## H-passivated Ge(111) surface with one H bonded to each top-layer Ge, band of the bend of GeH bonded to three Ge (10 modes per cell) at the reacting site before the step Ge-H* + SiMe3(NMe2) → Ge-SiMe3* + HNMe2, in-plane cell area of 1.2 nm²
r²SCAN+rVV10 results
intensity-weighted ⟨ν̃_harm⟩: 566 cm-1
vibrational wavenumber in the harmonic approximation with hydrogen exchanged for deuterium: 404 cm-1

## Si0.5Ge0.5(100)-(2×1), with one F on each dimer atom, etch step H(g) → H (on the site's neighbour Si), with the surface's Si-Si parted (the first reaction of H• near the Ge-Si back bond of (*Ge)(*Si)(*SiF)GeF), near the site: one Si that starts bonded to Si at 2.34, Si at 2.37, Si at 2.37 and Ge at 2.40 Å, 1.22 nm² cell
r²SCAN+rVV10 results
remark: this method missed its lab check on barriers; another bond may react more easily; no saddle was found; one random arrangement of the alloy; semilocal DFT tends to lower or remove radicals' barriers
E_a from the start of the path: 0.00 eV

## amorphous WO3, reaction W-O + HF → W-F + H-O of one molecule with one W-O bond, at one 1.93 Å bond picked as typical, with the attacked W bonded to 6 O, and the leaving O to 2 W at an angle of 109° to the bond
r²SCAN+rVV10 results
remark: a learned potential made the glass; its cells are open ones, with large voids; the attacked bond doesn't fully break
ZPE correction to the TS energy (relative to the gas-phase molecule and the empty glass): 0.00 eV
zero-point energy correction to the reaction energy (relative to the free gas and the empty glass): 0.11 eV

## tetragonal rutile tin dioxide, point defect Ca_Sn, charge +1, spin 3/2, about Cs symmetry, nucleus: Sn with 6 O at 2.00 to 2.11 Å, 2.09 Å from the atom with the most spin
r²SCAN on HSE06 geometries results
remark: the ground state is unsure; the isotropic part lacks core polarization
¹¹⁹Sn isotropic hyperfine parameter: 110 MHz
anisotropic ¹¹⁹Sn hyperfine coupling constant b (A∥ = a + 2b): -0.43 MHz

## ZrO2(-111) (monoclinic, hydroxylated, bridging OH at 4.5 nm⁻²), surface Zr atom (bonded to 7 O, and to O of the adsorbate; 1.2 Å below the adsorbate-free surface's top heavy atom) beside intact adsorbed RuCpEt(CO)2, surface coverage 0.75 nm⁻²
HSE06 ΔSCF on r²SCAN+rVV10 geometries results
remark: its lab check passed, but had no case like this; its calibration, in a metal, may not carry over; less sure for a transition metal in a compound
Zr 3d5/2 binding energy (referenced to the vacuum level of the adsorbate-free surface, calibrated to one measured line): 186.67 eV

## bare (111)-oriented aluminum surface, ordered monolayer of the carboxylic acid C9H18O2 (R-COOH → RCOO* + ½ H2, R = octyl), 4.15 molecules/nm², 2 per cell
rev-vdW-DF2 results
remark: this kind of calculation missed its lab check
molecular layer thickness, taken as the vertical distance from the uncoated surface's top atom to the layer's top atom, H not counted: 10.3 Å

## hydroxylated m-HfO2(-111) with 2.3 terminal and 2.3 bridging OH groups per nm², band of the O-H stretch of hydrogen-bonded OH bonded to two Hf (the highest in wavenumber of 3 such; one mode per cell) at the reacting site after the step O-H* + TiCl4 → O-TiCl3* + HCl, in-plane cell area of 1.3 nm²
r²SCAN+rVV10 results
remark: not checked against measurements; the product may have lower forms
I_IR per cell (E ⊥ surface): 37 km/mol

## amorphous InGaZnO4, H atom (neighbours Zn at 1.67 Å (which has 3 O), Zn at 1.70 Å (3 O); nearest O at 2.47 and 2.49 Å) at an O vacancy holding one H (charge 0; as H on metal; the missing O was bonded to 2 Ga and 2 Zn; nearest metals Zn at 1.7 Å, Zn at 2.0 Å, Ga at 2.2 Å, Ga at 2.4 Å and Zn at 3.4 Å)
LAK on r²SCAN geometries results
remark: not checked against measurements; a learned potential made the glass; this form is never the stable one in HSE06
¹H isotropic hyperfine coupling constant: 11.4 MHz
smallest-magnitude principal value of the ¹H hyperfine tensor: 10.0 MHz
principal ¹H hyperfine coupling constant of intermediate magnitude: 10.8 MHz
¹H hyperfine coupling tensor principal component (largest in magnitude): 13.5 MHz

## tetragonal PbTiO3 (P4mm), Cd on Pb's site
r2SCAN results
Bader charge of the Cd atom in charge state 0: 1.38 e

## aqueous cleavage of the Si-O bond of Si(OSiH3)2(O⁻)-OSiH3 (a cluster model of SiO2 in an alkali) by water, neat H₂O, associative path, 3 added explicit H₂O
r²SCAN-D4/SMD//B3LYP-D4 results
remark: this method missed its lab check
Gibbs free energy of activation ΔG‡ at 25 °C for the greatest climb from the reactants or any previously reached minimum: 69.1 kJ/mol
log10 of the reaction rate per bond in 1/s from the Eyring equation for pure water at 25 °C: 0.7

## amorphous InGaZnO_x (In/Ga/Zn molar ratio 3/1/1), Zn atom (bonded to 4 O; 2.89 Å from the defect) at an O vacancy holding one H (charge +1; as H on metal; the missing O was bonded to 3 In and 1 Zn; nearest metals In at 2.1 Å, In at 2.2 Å, Zn at 2.6 Å, In at 2.7 Å and Zn at 2.9 Å)
HSE06 on r²SCAN geometries results
remark: such values missed their lab check; a learned potential made the glass; the sign means little, as η is near 1
⁶⁷Zn C_Q: 20.9 MHz

## (111)-oriented TiN with one NH on every N site of the next growth layer, F atom (bonded to Ti of the surface; one of 2 alike) of reacted XeF2 (split into Xe (with no bond to the surface) and 2 × F (on Ti)), surface coverage 1.08 nm⁻²
r²SCAN on r²SCAN+rVV10 geometries results
remark: an idealized termination; other products may be lower
ground-state QTAIM charge of F: -0.70 e
Bader atomic charge q(F) in the core-hole final state, hole charge counted: 0.00 e
extra electrons in the adsorbate's Bader volumes with the core hole relative to the ground state (overestimate of charge transfer): 0.32
range (max − min) of F 1s shifts over like atoms in the initial-state approximation: 0.09 eV

## SiH2Br2* → SiHBr2* + H* on Si-terminated HfSi(210) (b < c < a)
RPBE//rev-vdW-DF2 results
remark: not checked against measurements
reaction energy relative to isolated adsorbed species, without coadsorbate interactions: -0.13 eV

## zinc-blende ZnS(110) with 1 ML of H2S (one per surface Zn), one-third dissociated into SH and H, band of the less bonded S-H stretch of hydrogen-bonded SH2 bonded to Zn (the higher in wavenumber of 2 such; one mode per cell) at the reacting site after the step S-H* + SiMe3(NMe2) → S-SiMe3* + HNMe2, in-plane cell area of 1.2 nm²
r²SCAN+rVV10 results
remark: not checked against measurements; the product may have lower forms
I_IR per cell (E ⊥ surface): 6.3 km/mol

## substitutional Hf on the Si site 4.5 Å below the Mo/Si-terminated (110) surface of tetragonal MoSi2
rev-vdW-DF2 results
remark: this method missed its lab check on pure metals
substitution energy of Hf for Si relative to bulk Hf and bulk Si: 1.51 eV

## a-In2O3, O atom (neighbours In at 2.10 Å (which has 4 O), In at 2.17 Å (5 O), In at 2.24 Å (6 O), In at 2.41 Å (5 O); 2.57 Å from the defect) at an O vacancy (charge +2; the missing O was bonded to 3 In; nearest metals In at 2.2 Å, In at 2.4 Å, In at 2.6 Å, In at 3.0 Å and In at 3.4 Å)
r²SCAN with a full core hole results
remark: such values missed their lab check; a learned potential made the glass
defect-induced shift of the same atom's O K-edge onset: -0.11 eV
defect-induced shift of the same atom's O K-edge absorption centroid: 0.01 eV

## bare Cu(111), F atom (bonded to Sn, and to Cu of the surface; one of 3 alike) of intact adsorbed SnF4, coverage 1.14 per nm²
r²SCAN ΔSCF on r²SCAN+rVV10 geometries results
remark: not checked against measurements; partly dissociated, with a bond stretched by over 18%
ΔBE(F 1s) vs. F bonded to Sn in SnF4(g) (adsorbate-free surface work function Φ added): -4.42 eV
F 1s BE shift, initial-state part (adsorbate-free surface WF added, reference: F bonded to Sn in gas-phase SnF4): -1.41 eV
F 1s BE shift due to final-state effects, referenced to F bound to Sn in SnF4 vapor (WF of the adsorbate-free surface added to the BE): -3.01 eV

## α-alumina, (Ca_Al–La_Al) defect complex, charge -1, atom: Ca with 6 O at 2.05 to 2.35 Å, part of the defect
HSE06 ΔSCF on r²SCAN geometries results
remark: such values missed their lab check, which had only other elements
ΔE_B(Ca 2p) relative to Ca_Al (q = -1): 0.17 eV

## the gas-phase abstraction Ti(N(CH3)2)2Cl2 + CH3 → Ti(N(CH3)2)2Cl + CH3Cl
ωB97X-D3(BJ) results
ΔS_r(T = 298 K, P = 1 bar): 14.2 J/(mol K)
ΔZPVE from reactants to products: 15.2 kJ/mol

## ordered Hf0.5Zr0.5O2 (Pc, No. 7), (La_Zr–Y_Zr) defect complex, ordered alloy, lowest-energy configuration for each charge state
HSE06 results
remark: the pair may not be bound; not checked against measurements
lowest eigenvalue of the elastic dipole tensor in charge state -2, with the Fermi level at the VBM (positive for lattice expansion): 20.1 eV
intermediate principal value of the elastic dipole tensor (positive = expansive) for charge state -2, Fermi level at the VBM: 32.5 eV
largest principal value of the elastic dipole tensor in charge state -2 with the Fermi level at the VBM (positive for lattice expansion): 35.6 eV

## wurtzite beryllium oxide, point defect Zn_i, at the energy minimum of the migration path
r2SCAN results
remark: not checked against measurements
relaxation volume in charge state +2 with the Fermi level at the valence band maximum: 16.2 Å³
relaxation volume in charge state +2 with the Fermi level at the conduction band minimum: 32.0 Å³

## amorphous GaZnO_x (Ga/Zn = 1/1), O atom (bonded to 2 Ga and 2 Zn; 2.99 Å from the defect) at interstitial H (charge +1; as a hydroxyl; nearest metals Zn at 2.2 Å, Zn at 2.5 Å, Ga at 2.7 Å, Zn at 2.7 Å and Ga at 2.8 Å)
HSE06 on r²SCAN geometries results
remark: such values missed their lab check; a learned potential made the glass; includes a lasting rearrangement of the glass; the sign means little, as η is near 1
¹⁷O C_Q: -3.06 MHz

## wurtzite GaN (P63mc), Mn on Ga's site next to a vacancy of N, charge +3, spin 2, about Cs symmetry, nucleus: Ga with 4 N at 1.92 to 1.98 Å, 2.97 Å from the atom with the most spin, mean of 2 alike
PBEsol on HSE06 geometries results
remark: the isotropic part lacks core polarization
Fermi contact term for ⁶⁹Ga: 14.1 MHz
axial hyperfine coupling constant b of ⁶⁹Ga (with A∥ = a + 2b): 1.55 MHz

## bare Co(0001), surface Co atom (bonded to 9 Co, and to F of the adsorbate; level with the adsorbate-free surface's top heavy atom; one of 7 alike) beside the adsorbed product of the step WF6 → WF5* + F*, coverage 1.19 per nm²
r²SCAN on r²SCAN+rVV10 geometries results
remark: the product may have lower forms
ground-state QTAIM charge of Co: 0.21 e
Bader atomic charge q(Co) in the core-hole final state, hole charge counted: 0.07 e
local spin moment m_s(Co) in the ground state: 1.95 Bohr magnetons
spin moment on the cobalt atom in the core-hole final state: 0.60 Bohr magnetons
range (max − min) of Co 2p3/2 shifts over like atoms in the initial-state approximation: 0.06 eV